{"compound": "LiNi2O4", "space_group": "Imma", "system": "temperature: 300", "method": "Boltzmann equation in PET-OMat, on a structure that the potential relaxed and DFT didn't", "mean width of the phonons, as a share of their frequency, at 300 K by the Boltzmann equation in a learned potential [%]": 1.00, "share of the lattice thermal conductivity that is tunnelling between modes at 300 K by the Boltzmann equation in a learned potential [%]": 2.64, "share of the heat-carrying phonons' scattering that is by four-phonon collisions at 300 K by the Boltzmann equation in a learned potential [%]": 2.5, "free path beyond which half of the heat is carried at 300 K by the Boltzmann equation in a learned potential [nm]": 54.6}
{"compound": "Cs2SnCl6", "space_group": "Fm-3m", "system": "temperature: 300", "method": "Boltzmann equation in PET-MAD, on a structure that the potential relaxed and DFT didn't", "mean width of the phonons, as a share of their frequency, at 300 K by the Boltzmann equation in a learned potential [%]": 8.32}
{"compound": "Ca4ZnO5", "space_group": "I4", "system": "temperature: 300", "method": "Boltzmann equation in PET-MAD, on a structure that the potential relaxed and DFT didn't", "mean width of the phonons, as a share of their frequency, at 300 K by the Boltzmann equation in a learned potential [%]": 18.75}
{"compound": "Cd2Mn3O8", "space_group": "C2/m", "system": "temperature: 300", "method": "Boltzmann equation in PET-OMat, on a structure that the potential relaxed and DFT didn't", "mean width of the phonons, as a share of their frequency, at 300 K by the Boltzmann equation in a learned potential [%]": 1.30, "share of the lattice thermal conductivity that is tunnelling between modes at 300 K by the Boltzmann equation in a learned potential [%]": 4.00, "share of the heat-carrying phonons' scattering that is by four-phonon collisions at 300 K by the Boltzmann equation in a learned potential [%]": 5.0, "free path beyond which half of the heat is carried at 300 K by the Boltzmann equation in a learned potential [nm]": 45.1}